Computed values

With r²SCAN, we obtain for Sc3Co2Si3 (Cmcm) a formation energy per atom of -0.80 eV per atom.
With r2SCAN+U, we obtain for LiVO(AsO4) (P21/m) a formation energy per atom of -2.05 eV per atom.
Calculations on CuF32Hg7Rb16 (Pmmm) with r2SCAN0 yield a formation energy per atom of -2.45 eV per atom.
With r²SCAN, we obtain for GaLiO6Si2 clinopyroxene (C2/c) a formation energy per atom of -2.71 eV per atom.
With r²SCAN, we obtain for GaLiMg2 (Fm-3m) a formation energy per atom of -0.20 eV per atom.
Calculations on InPb3Bi (P21/m) with r2SCAN+rVV10 yield a formation energy per atom of 0.03 eV per atom.
Calculations on BiGeTe3 (R-3) with HSE06 yield a formation energy per atom of -0.20 eV per atom.
Calculations on chalcopyrite In0.5Ga0.5P with r²SCAN yield a formation energy per atom of -0.44 eV per atom.
With vdW-DF3-opt2, we obtain for Cl4CsSb (P2/c) a formation energy per atom of -1.45 eV per atom.
With r²SCAN, we obtain for ScMgAu2Si2 (P-6m2) a formation energy per atom of -0.61 eV per atom.
With r2SCAN+U+rVV10, we obtain for Cr2F12Mg (P-1) a formation energy per atom of -2.60 eV per atom.
With r²SCAN, we obtain for Cu3Te12Y7 (P1) a formation energy per atom of -1.35 eV per atom.
With r²SCAN, we obtain for RhSiTi (Pnma) a formation energy per atom of -1.02 eV per atom.
With r²SCAN, we obtain for Ba2CrN3 (Cmce) a formation energy per atom of -1.00 eV per atom.
With r2SCAN+rVV10, we obtain for Rb3Na (P63/mmc) a formation energy per atom of 0.02 eV per atom.
With r2SCAN+rVV10, we obtain for AsK3Se3 (P2_13) a formation energy per atom of -1.07 eV per atom.
With r2SCAN+rVV10, we obtain for K2Pd2Sn (R-3m) a formation energy per atom of -0.30 eV per atom.
With r²SCAN, we obtain for ordered W0.8125Mo0.1875 (Amm2) a formation energy per atom of 0.00 eV per atom.
With r²SCAN, we obtain for ordered Sc1.5In0.5N (P6_3/mmc) a formation energy per atom of -1.64 eV per atom.
With r²SCAN, we obtain for CuNi2Zr2 (Immm) a formation energy per atom of -0.35 eV per atom.
With r²SCAN, we obtain for Ta44CrB90 (C2/m) a formation energy per atom of -0.67 eV per atom.
Calculations on Cd2GeP4Si (I-4) with r²SCAN yield a formation energy per atom of -0.23 eV per atom.
Calculations on Al16Ba7HgO32 (P1) with r²SCAN yield a formation energy per atom of -3.20 eV per atom.
Calculations on HfMn4P2 (P4_2/mnm) with r²SCAN yield a formation energy per atom of -0.64 eV per atom.